Calculations on MnGaGe [P4/nmm, #129] (under biaxial strain of -3.6% in the (100) plane) with HISS (remark: doubtful) yield a volume of 16.6 Å³/atom.